r2SCAN on r2SCAN+rVV10 geometries predicts that a surface Mo atom (bonded to 2 O and 10 Mo, and to C of the adsorbate; 1.1 Å below the adsorbate-free surface's top heavy atom) beside intact adsorbed CF2 on Mo(110) surface with a 1/2 ML (2×1) oxygen overlayer in threefold sites (coverage 0.89 per nm²) has a Bader effective charge of molybdenum in the ground state of 0.80 e and a Bader charge of Mo with the core hole (hole charge included) of 0.32 e.